Simulation summary

1. AuBr4Tl (C2/m): SG4 (remark: doubtful) average high-frequency dielectric constant 6.058, polarization-averaged long-wavelength refractive index 2.461